{"compound": "GaS", "system": "sheet, +3% biaxial strain in its plane", "method": "DFT-PBE", "remark": "doubtful", "directionally averaged hole effective mass (harmonic mean) [mₑ]": 2.107}
{"compound": "cubic Cs2FeCdGe6N6", "space_group": "Fm-3m", "method": "DFT-PBE", "directionally averaged hole effective mass (harmonic mean) [mₑ]": 0.942}
{"compound": "rhombohedral Li4NCl", "space_group": "R-3m", "system": "-1% biaxial strain in the (0001) plane", "method": "DFT-PBE", "remark": "doubtful", "directionally averaged hole effective mass (harmonic mean) [mₑ]": 0.979}
{"compound": "orthorhombic Cu3NbSe2S2", "space_group": "Cmm2", "system": "+1% biaxial strain in the (001) plane", "method": "DFT (r2SCAN)", "directionally averaged hole effective mass (harmonic mean) [mₑ]": 0.707, "energy difference ΔE with respect to the unstrained lattice [meV atom⁻¹]": 1.191, "average in-plane stress (tensile positive) [GPa]": 1.024}
{"compound": "rhombohedral SrCaPt3O8", "space_group": "R3m", "method": "DFT (r2SCAN)", "directionally averaged hole effective mass (harmonic mean) [mₑ]": 2.584}
{"compound": "beta-Li2SO4", "space_group": "P21/c", "system": "-0.75% uniaxial strain along [010]", "method": "DFT (r2SCAN)", "remark": "doubtful", "directionally averaged hole effective mass (harmonic mean) [mₑ]": 6.328}
{"compound": "tetragonal Cs4TiSnCl12", "space_group": "P4/mmm", "system": "at 1 GPa", "method": "DFT (LDA)", "remark": "doubtful", "directionally averaged hole effective mass (harmonic mean) [mₑ]": 1.336}
{"compound": "rhombohedral ordered SnS1.25Se0.75", "space_group": "R3m", "system": "+0.8% biaxial strain in the (0001) plane", "method": "DFT-PBE", "remark": "doubtful", "directionally averaged hole effective mass (harmonic mean) [mₑ]": 0.968}
{"compound": "monoclinic ordered Hf0.75Zr0.25Se2", "space_group": "C2/m", "method": "r2SCAN+D3(BJ)", "directionally averaged hole effective mass (harmonic mean) [mₑ]": 0.539}
{"compound": "trigonal Mg5ZnO6", "space_group": "P-3m1", "method": "DFT-PBE", "directionally averaged hole effective mass (harmonic mean) [mₑ]": 1.682}
{"compound": "cubic indium(III) fluoride", "space_group": "Pm-3m", "system": "-2.4% biaxial strain in the (001) plane", "method": "DFT (r2SCAN)", "remark": "doubtful", "directionally averaged hole effective mass (harmonic mean) [mₑ]": 0.903}
{"compound": "tetragonal ordered Hf0.5Zr0.5O2", "space_group": "P-4m2", "system": "+1% uniaxial strain along [110]", "method": "DFT-PBEsol", "remark": "doubtful", "directionally averaged hole effective mass (harmonic mean) [mₑ]": 1.507}
{"compound": "MgZnHf2O6", "space_group": "R3", "system": "-0.8% biaxial strain in the (0001) plane", "method": "GLLB-SC", "remark": "doubtful", "directionally averaged hole effective mass (harmonic mean) [mₑ]": 2.614}
{"compound": "Si2GeO6", "space_group": "C222", "system": "+1% biaxial strain in the (001) plane", "method": "DFT (LDA)", "remark": "doubtful", "directionally averaged hole effective mass (harmonic mean) [mₑ]": 2.683}
{"compound": "monoclinic ordered Cd0.75Zn0.25Se0.5Te0.5", "space_group": "Cm", "method": "GLLB-SC", "directionally averaged hole effective mass (harmonic mean) [mₑ]": 0.210}
{"compound": "Mg6GeZnSe8", "space_group": "C2/m", "method": "DFT-PBE", "directionally averaged hole effective mass (harmonic mean) [mₑ]": 0.667}
{"compound": "monoclinic AsPN2Cl4", "space_group": "Cm", "system": "+1.5% uniaxial strain along [010]", "method": "PBE+D3(BJ)", "remark": "doubtful", "directionally averaged hole effective mass (harmonic mean) [mₑ]": 3.310}
{"compound": "monoclinic BaSr2Zn3O6", "space_group": "C2", "method": "revPBE", "directionally averaged hole effective mass (harmonic mean) [mₑ]": 1.918}
{"compound": "B2 potassium iodide", "method": "DFT-PBEsol", "directionally averaged hole effective mass (harmonic mean) [mₑ]": 0.771}
{"compound": "ordered W0.5Mo0.5Se2", "system": "2D sheet, +0.75% uniaxial strain along a shortest lattice vector", "method": "GLLB-SC", "directionally averaged hole effective mass (harmonic mean) [mₑ]": 0.529}
{"compound": "monoclinic ordered CdS0.5Se0.5", "space_group": "Cm", "method": "DFT-PBEsol", "directionally averaged hole effective mass (harmonic mean) [mₑ]": 0.235}
{"compound": "PbCl2-type strontium fluoride", "method": "DFT-PBEsol", "directionally averaged hole effective mass (harmonic mean) [mₑ]": 2.040}
{"compound": "trigonal ordered Cs0.5Li1.5O", "space_group": "P-3m1", "method": "DFT (r2SCAN)", "remark": "doubtful", "directionally averaged hole effective mass (harmonic mean) [mₑ]": 5.013}
{"compound": "SrZrO3", "space_group": "Pnma", "system": "-0.75% uniaxial strain along [010]", "method": "DFT-PBEsol", "remark": "doubtful", "directionally averaged hole effective mass (harmonic mean) [mₑ]": 3.302}
{"compound": "cubic ordered Al0.75In0.25N", "space_group": "Pm-3m", "method": "DFT-PBE", "remark": "doubtful", "directionally averaged hole effective mass (harmonic mean) [mₑ]": 0.417}
{"compound": "tetragonal CaCdMnO4", "space_group": "I4mm", "method": "DFT-PBEsol", "directionally averaged hole effective mass (harmonic mean) [mₑ]": 2.244, "max. atomic spin moment ms [μB]": 2.505}
{"compound": "monoclinic SbAlP2", "space_group": "Cm", "method": "DFT-PBE", "remark": "doubtful", "directionally averaged hole effective mass (harmonic mean) [mₑ]": 0.545}
{"compound": "tetragonal ordered PbHf0.5Ti0.5O3", "space_group": "P4/mmm", "method": "PBE+rVV10L", "directionally averaged hole effective mass (harmonic mean) [mₑ]": 0.444}
{"compound": "Sc3GaAlN5", "space_group": "I4mm", "system": "-0.75% biaxial strain in the (001) plane", "method": "DFT (r2SCAN)", "directionally averaged hole effective mass (harmonic mean) [mₑ]": 0.342, "energy difference ΔE with respect to the unstrained lattice [meV atom⁻¹]": 1.653, "average in-plane stress (tensile positive) [GPa]": -3.196}
{"compound": "monoclinic ordered Hf0.5Ti0.5O2", "space_group": "P21", "method": "DFT (LDA)", "remark": "doubtful", "directionally averaged hole effective mass (harmonic mean) [mₑ]": 3.101}
{"compound": "In2GaAlO6", "space_group": "P-6m2", "method": "WC", "directionally averaged hole effective mass (harmonic mean) [mₑ]": 1.737}
{"compound": "Sn2TiSiO8", "space_group": "I-4m2", "method": "PBE+U", "directionally averaged hole effective mass (harmonic mean) [mₑ]": 4.308}